Calculated properties

Q: What does r2SCAN+rVV10 give for BF₃ on α-cristobalite SiO₂(101) with 2.4 trimethylsiloxy and 2.4 OH groups per nm² (coverage 0.61 per nm², intact) (remark: not checked against measurements; distant slab atoms move, so it may depend on the cell's size; one of several forms of this termination)?
A: The adsorption energy (negative if bound) is -0.64 eV.

Task: estimate the RPA+rSE@PBEsol//r2SCAN+rVV10 result for AlMe3 adsorbed on bare α-Al2O3(0001) (coverage 0.73 per nm², intact) (remark: not checked against measurements; counts from the monomer, though the vapour can be largely dimers; at best metastable, as a reacted form is lower in r2SCAN+rVV10).
Answer: adsorption energy (negative if bound) -3.60 eV

Q: What does rev-vdW-DF2 give for SiF2 adsorbed on Mo(110) precovered with 10.7 O per nm² (1.12 nm² cell) (remark: this method missed its lab check on clean surfaces; the layer rearranges into a higher form than its reference, and a lower one may exist; the layer has a lower arrangement that the search missed)?
A: The adsorption energy (negative if bound) is -1.74 eV and the change in adsorption energy from the clean surface (positive if weaker) is 0.66 eV.

Task: estimate the HSE06-D3//r2SCAN+rVV10 result for Ru(EtCp)2 adsorbed on β-Si3N4(0001) with 6.0 F and 6.0 NH per nm² (coverage 0.67 per nm², intact) (remark: not checked against measurements).
Answer: adsorption energy (negative if bound) -0.81 eV

Q: What does RPBE-D3//r2SCAN+rVV10 give for hydroxylated monoclinic HfO₂(1̄11) (2.3 terminal OH and 2.3 bridging OH per nm²) with adsorbed CH₄ (coverage 0.76 per nm², intact) (remark: not checked against measurements)?
A: The adsorption energy (negative if bound) is -0.25 eV.

Q: What does rev-vdW-DF2 give for PhEt adsorbed on Ru(10-11) (PhEt: ethylbenzene) (remark: this method missed its lab check)?
A: The adsorption energy (negative if bound) is -2.81 eV and the formation energy (against CH4(g) and H2(g)) is 4.69 eV.

Q: What does RPBE-D3//r2SCAN+rVV10 give for Si₂H₆ on rutile-phase SnO₂(110) bearing 4.7 singly coordinated OH and 4.7 bridging OH per nm² (coverage 0.78 per nm², intact) (remark: not checked against measurements; depends on the slab's thickness; at best metastable, as a reacted form is lower in r2SCAN+rVV10)?
A: The adsorption energy (negative if bound) is -0.35 eV.

Task: estimate the ωB97M-V//r2SCAN+rVV10 result for W(NtBu)2(NMe2)2 adsorbed on bare anatase TiO2(101) (coverage 0.52 per nm², intact) (remark: not checked against measurements).
Answer: adsorption energy (negative if bound) -2.29 eV

Q: What does rev-vdW-DF2//r2SCAN+rVV10 give for ZrCp(NMe2)3 adsorbed on Si(111), with one CH3 on each top Si atom (coverage 0.87 per nm², intact) (remark: not checked against measurements)?
A: The adsorption energy (negative if bound) is -0.53 eV.

Task: estimate the RPBE result for NH on clean TiN(100) (coverage 0.86 per nm², intact) (remark: the same calculation in r2SCAN+rVV10 missed its lab check; a bond of the surface opens).
Answer: adsorption energy (negative if bound) -3.61 eV

Task: estimate the r2SCAN+rVV10//rev-vdW-DF2 result for TiCl4 adsorbed on Si-terminated C54-TiSi2(111) precovered with 17.6 Ti per nm² (1.36 nm² cell) (remark: the same calculation in rev-vdW-DF2 missed its lab check on clean surfaces; it may split as it lands).
Answer: adsorption energy (negative if bound) -6.17 eV and change in adsorption energy from the clean surface (positive if weaker) -5.41 eV

Q: What does r2SCAN+rVV10 give for HF on SH/H-terminated Ge(100)-(2×1), one of each per dimer, with the SH groups all on one side of the dimer row (coverage 0.78 per nm², intact) (remark: not checked against measurements)?
A: The adsorption energy (negative if bound) is -0.55 eV.